Computed values

Mn2IrRh2PtAl2 (P-4m2)
functional: PBEsol
vt (polycrystal): 2.898 km/s
elastic Debye temperature θD: 404.4 K

MgFePdPt (Pmm2)
functional: PET-OMat-S (machine-learned potential)
vt (polycrystal): 2.299 km/s
elastic Debye temperature θD: 310.8 K

fergusonite lutetium orthoniobate
functional: PBEsol
vt (polycrystal): 2.942 km/s
elastic Debye temperature θD: 432.0 K

Ba3SrAu2O (P1)
functional: MACE-MPA-0 (machine-learned potential)
vt (polycrystal): 1.355 km/s
elastic Debye temperature θD: 139.8 K